Computed values

- a-InGaZnO₄ cooled at a rate of 3 × 10¹² K/s, Ga atom (bonded to 5 O; 3.70 Å from the defect) at an O vacancy holding one H (charge +1; as H on metal; the missing O was bonded to 2 Ga and 1 Zn; nearest metals Ga at 1.8 Å, Ga at 2.0 Å, Zn at 2.7 Å, Zn at 2.9 Å and Zn at 3.2 Å): HSE06 on r2SCAN geometries (remark: such values missed their lab check; a learned potential made the glass) ⁷¹Ga QCC (C_Q) 18.5 MHz